DFT results

| formula | case | functional | remark | result |
|---|---|---|---|---|
| α-cristobalite SiO2(101) terminated by 4.9 non-geminal single silanol groups per nm² | reaction O-H* + SiMe3(OEt) → O-SiMe3* + EtOH (first ligand exchange), slab model with a 1.63 nm² lateral cell | RPBE//r²SCAN+rVV10 | r2SCAN+rVV10 missed its lab check on barriers | activation energy with respect to the adsorbed reactant 1.54 eV; E_TS relative to separated reactants 1.58 eV; energy barrier of the reverse surface reaction, from adsorbed products 1.81 eV; overall barrier height, largest energy difference between any state and a later, higher one, counting desorption 1.58 eV |
| otherwise hydrogen-covered 4H-SiC(000-1) | reaction SiHCl(g) → SiHCl* (addition to dangling bonds; the Si atom bridges the two sites) at two neighbouring top atoms (bare C and bare C), slab model with a 0.98 nm² lateral cell | ωB97M-V//r²SCAN+rVV10 | not checked against measurements | energy of reaction, from isolated reactants to product -5.06 eV |